Calculated properties

According to r2SCAN+rVV10, an N atom (in C8H24N4Ta; bonded to 2 C and Ta; accepting an H bond from O; one of 4 alike) of reacted Ta(NMe2)5 (split into C8H24N4Ta (on O) and C2H6N (on Si)) on dried non-crystalline SiO₂ with strained, surface-exposed Si and free OH at an areal density of 1.4 nm⁻² (at a coverage of 0.69/nm²) (remark: one small patch, and a learned potential made the glass; the surface is metastable, as it has a lower form; other products may be lower) has a length of the shortest nitrogen–carbon bond of 1.46 angstrom, a distance from N to its farthest bonded C neighbor of 1.47 angstrom, a bonded N–Ta distance of 2.04 angstrom, a r(H···A) as hydrogen-bond acceptor from O–H of 1.81 angstrom and a vertical distance above the highest heavy atom of the adsorbate-free surface of 0.6 angstrom.

According to r2SCAN+rVV10, an N atom (bonded to 2 C, and to Zn of the surface) of intact adsorbed pyridine on clean amorphous InGaZnO₄ surface (at a coverage of 0.86/nm²) (remark: one small patch, and a learned potential made the glass) has a length of the shortest nitrogen–carbon bond of 1.34 angstrom, a distance from N to its farthest bonded C neighbor of 1.35 angstrom, a bond length between adsorbate N and surface Zn of 2.02 angstrom and a vertical distance above the highest heavy atom of the adsorbate-free surface of 0.4 angstrom.

According to r2SCAN+rVV10, an N atom (bonded to 3 C, and to Hf of the surface) of intact adsorbed NEt3 on non-crystalline HfO₂ carrying 6.7 OH per nm² of surface (at a coverage of 0.84/nm²) (remark: one small patch, and a learned potential made the glass) has a length of the shortest nitrogen–carbon bond of 1.48 angstrom, a distance from N to its farthest bonded C neighbor of 1.49 angstrom, a bond length between adsorbate N and surface Hf of 2.78 angstrom and a vertical distance above the highest heavy atom of the adsorbate-free surface of -0.9 angstrom.

At the r2SCAN+rVV10 level, an N atom (bonded to 2 C and Hf, and to Rh of the surface; one of 3 alike) of intact adsorbed Hf(NMe2)4 on clean Rh(111) (at a coverage of 1.01/nm²) shows a length of the shortest nitrogen–carbon bond of 1.46 angstrom, a distance from N to its farthest bonded C neighbor of 1.47 angstrom, a bonded N–Hf distance of 2.14 angstrom, a bond length between adsorbate N and surface Rh of 2.17 angstrom and a vertical distance above the highest heavy atom of the adsorbate-free surface of 2.3 angstrom.

At the r2SCAN+rVV10 level, an N atom (in C8H24N4Ta; bonded to 2 C and Ta) of reacted Ta(NMe2)5 (split into C8H24N4Ta (on W) and C2H6N (on W)) on bare W(110) (coverage 0.88 per nm²) (remark: other products may be lower) shows a length of the shortest nitrogen–carbon bond of 1.44 angstrom, a distance from N to its farthest bonded C neighbor of 1.45 angstrom, a bonded N–Ta distance of 2.05 angstrom and a vertical distance above the highest heavy atom of the adsorbate-free surface of 4.1 angstrom.

At the r2SCAN+rVV10 level, an N atom (bonded to 2 C and Zr, and to Al of the surface; one of 2 alike) of intact adsorbed ZrCp(NMe2)3 on pristine (0001) facet of α-phase Al₂O₃ (at a coverage of 0.73/nm²) (remark: partly dissociated, with a bond stretched by over 18%; at best metastable, as a reacted form is lower) shows a length of the shortest nitrogen–carbon bond of 1.47 angstrom, a distance from N to its farthest bonded C neighbor of 1.48 angstrom, a bonded N–Zr distance of 2.37 angstrom, a bond length between adsorbate N and surface Al of 1.91 angstrom and a vertical distance above the highest heavy atom of the adsorbate-free surface of 2.2 angstrom.

At the r2SCAN+rVV10 level, an N atom (in C9H24HfN3; bonded to 2 C and Hf; accepting an H bond from N; one of 3 alike) of the adsorbed product of the step N-H* + Hf(NEtMe)4 → N-Hf(NEtMe)3* + HNEtMe on (0001) face of beta-Si₃N₄ bearing 6.0 NH₂ and 6.0 NH species per square nanometre (at a coverage of 0.67/nm²) (remark: the product may have lower forms) shows a length of the shortest nitrogen–carbon bond of 1.45 angstrom, a distance from N to its farthest bonded C neighbor of 1.46 angstrom, a bonded N–Hf distance of 2.12 angstrom, a r(H···A) as hydrogen-bond acceptor from N–H of 2.13 angstrom and a vertical distance above the highest heavy atom of the adsorbate-free surface of 2.5 angstrom.

According to r2SCAN+rVV10, an N atom (in C2H6N; bonded to 2 C, and to Ru of the surface) of reacted W(NtBu)2(NMe2)2 (split into C10H24N3W (on Ru) and C2H6N (on Ru)) on clean Ru(0001) (at a coverage of 0.63/nm²) (remark: other products may be lower) has a length of the shortest nitrogen–carbon bond of 1.42 angstrom, a distance from N to its farthest bonded C neighbor of 1.43 angstrom, a bond length between adsorbate N and surface Ru of 2.06 angstrom and a vertical distance above the highest heavy atom of the adsorbate-free surface of 2.1 angstrom.